Calculations on fluorine interstitial close to the amorphous HfO2/amorphous InGaZn4O7 interface (3.3 Å into the amorphous InGaZn4O7 from interface 1, bonded to 1 In + 1 Zn at charge -1) with HISS (remark: one site in one model; shallow levels aren't counted; includes a wider rearrangement of the stack) yield a stable charge across the gap of amorphous InGaZn4O7 of -1 e.
Calculations on Al(N(CH3)2)3 + Si2H6 → Al(N(CH3)2)2(SiH3) + SiH3N(CH3)2 (silylation, gas phase) with ωB97M-V//ωB97X-D3(BJ) (remark: not checked against measurements) yield an activation enthalpy at 298 K (from separated reactants, singlet path) of 50.3 kJ/mol.
With PBEsol on HSE06 geometries, we obtain for C_O-Ca_Ga in beta-gallium sesquioxide in C2/m (charge 0, spin 1/2, on the O site with 3 Ga at a mean 1.91 Å and the Ga site with 6 O at a mean 2.00 Å, about C1 symmetry, nucleus: C with 1 O at 1.42 Å, 2 Ga at 1.95 to 2.06 Å and 1 Ca at 2.58 Å, part of the defect and with the most spin) an isotropic ¹³C hyperfine coupling a of 72.0 MHz, an axial ¹³C hyperfine coupling b (A∥ = a + 2b) of 61.4 MHz and a net spin on the atom (in its Voronoi cell) of 0.655 electrons.
Calculations on F on C's site next to a vacancy of C in 4H-SiC in P63mc (on the quasi-cubic site of C and the quasi-cubic site of C, net spin 0 μB at charge +3 and 1 μB at charge +2, in a metastable form at charge +3) with DD-r²SCAN yield a mass-weighted displacement ΔQ between the charge states (+3/+2) of 1.54 amu^½ Å and a largest displacement of an atom between the charge states (+3/+2) of 0.19 Å.
With HISS, we obtain for nitrogen interstitial close to the SiO2/Si3N4 interface (1.3 Å into the amorphous Si3N4 from interface 1, bonded to 1 N + 1 Si at charge +1, bonded to 1 N + 2 Si at charge -1, Fermi level at the VBM of amorphous Si3N4, against N2 molecules) (remark: one site in one model; not checked against measurements) a formation energy (charge +1) of 1.42 eV, a formation energy (charge 0) of 2.46 eV and a formation energy (charge -1) of 5.68 eV.
With optB88-vdW on rev-vdW-DF2 geometries, we obtain for an ordered monolayer of the thiol C18H38S (R-SH → RS* + ½ H2, R = octadecyl) on bare Re(0001) surface (5.08 molecules per nm², 1 per cell) (remark: not checked against measurements) a reaction energy per molecule (from the uncoated surface and the gas, negative if favourable) of -3.81 eV.
With HSE06 hybrid DFT, we obtain for La_Zr-N_O in baddeleyite (zirconium(IV) oxide) (charge -1, spin 1/2, on the O site with 4 Zr at a mean 2.21 Å, about C1 symmetry, nucleus: Zr with 6 O at 2.05 to 2.36 Å and 1 N at 2.19 Å, 2.19 Å from the atom with the most spin) (remark: this charge is never the stable one) a quadrupole coupling eQVzz/h of ⁹¹Zr of -30.8 MHz, a field-gradient asymmetry η of 0.34, a net spin on the atom (in its Voronoi cell) of -0.004 electrons, a net s spin on the atom (in its PAW sphere) of -0.002 electrons, a net d spin on the atom (in its PAW sphere) of -0.004 electrons and a net f spin on the atom (in its PAW sphere) of 0.001 electrons.
Calculations on Al_Sc-F_O in cubic scandium sesquioxide (charge -1, C1 symmetry, atom: the defect's Al, with 5 O and 1 F as neighbours) with PBEsol at r²SCAN's lattice yield a single-atom (Einstein) wavenumber (stiffest axis, with all other atoms held, 80-site cell, one k-point) of 425 cm-1.
With r²SCAN ΔSCF on r²SCAN+rVV10 geometries, we obtain for a C atom (in C5HF6O2; bonded to 3 F and C; one of 2 alike) of reacted hexafluoroacetylacetone (enol) (split into C5HF6O2 (on Al) and H (on O)) on bare alpha-Al2O3 (0001) (coverage 0.73 per nm²) (remark: not checked against measurements; other products may be lower; less sure, as electrons probably drifted into a level that the hole pulls down) a core-level C 1s binding-energy shift (relative to C bonded to 3 F and C in gaseous Hhfac, a mean over 2 such atoms) of -0.89 eV and a final-state (screening) part of the C 1s shift (relative to C bonded to 3 F and C in gaseous Hhfac, a mean over 2 such atoms) of -0.92 eV.
With TASK on r²SCAN geometries, we obtain for Sb_Ga-substituted α-Ga2O3 (R-3c) at an Sb fraction of 1.56% on the Ga site, 6.5×10²⁰ cm⁻³ (periodic array of neutral dopants, at the undoped r2SCAN lattice, no spin-orbit coupling) (remark: not checked against measurements) a theoretical band gap of the undoped host of 4.573 eV.
With LC-ωPBE-D3(BJ)/SMD//B3LYP-D4, we obtain for the aqueous cleavage of the Si-N bond of Si(NH2)F2-NHSiH3 (a cluster model of silicon nitride) by water (helped by NH3) (3 further explicit waters, etchant at 1 mol/L, an alternative to the lowest path found, associative path) (remark: this method missed its lab check; ωB97M-V's Si-N barriers are far below those from measured etch rates) a Gibbs energy barrier at 25 °C (largest rise from the reactants or any minimum reached first) of 45.6 kJ/mol.
Calculations on an ordered monolayer of the amine C10H6F17N (R-NH2 → RNH2*, R = 1H,1H,2H,2H-perfluorodecyl) on clean (100) facet of MgO (3.25 molecules per nm², 2 per cell) with optB88-vdW on rev-vdW-DF2 geometries (remark: this kind of calculation missed its lab check; such changes were mostly too negative) yield a change in work function on coating (the step in the vacuum level, with no band bending) of -0.82 eV.